DFT results

amorphous InGaZnO4, O atom (bonded to 3 In and 1 Zn; 2.61 Å from the defect) at an O vacancy holding one H (charge +1; as H on metal; the missing O was bonded to 2 In, 1 Ga and 1 Zn; nearest metals Ga at 2.0 Å, In at 2.3 Å, Zn at 2.3 Å, In at 2.4 Å and Zn at 3.3 Å) | r²SCAN (remark: such values missed their lab check; a learned potential made the glass; the sign means little, as η is near 1) | electric quadrupole coupling constant C_Q of the O-17 nucleus: 1.72 MHz | asymmetry ηQ of the quadrupole coupling tensor: 0.97